Computed values

V_O + Cl near the interface of a-HfO2 on a-SiO2, a-HfO2 side of interface 1, d = 5.5 Å
functional: HISS
remark: one site in one model; the glass itself may hold the carrier; the same calculation in HSE06 missed its lab check
(+1/0) charge transition level above the VBM of amorphous HfO2: 5.55 eV

O vacancy in the vicinity of the a-Al2O3/a-HfO2 interface, z = 0.9 Å into a-HfO2 (z = 0 at interface 1), bonding neighbors: 1 Al, 2 Hf
functional: TASK
remark: one site in one model; a metastable level in HSE06; a nearby site is lower; a lower state of another sort isn't counted; the same calculation in HSE06 missed its lab check
(+1/0) charge transition level above the VBM of amorphous HfO2: 2.75 eV